a-Ga-Zn-O (cation ratio Ga:Zn = 1:2), O atom (bonded to 2 Ga and 1 Zn; 3.43 Å from the defect) at interstitial H (charge -1; as a hydroxyl; nearest metals Zn at 2.4 Å, Zn at 2.6 Å, Zn at 2.6 Å, Zn at 2.6 Å and Zn at 2.7 Å); HSE06 on r²SCAN geometries (remark: such values missed their lab check; a learned potential made the glass; metals trap two of the electrons, and in HSE06 such forms are almost never as stable as charge +1; includes a lasting rearrangement of the glass); quadrupole coupling C_Q of ¹⁷O: 4.99 MHz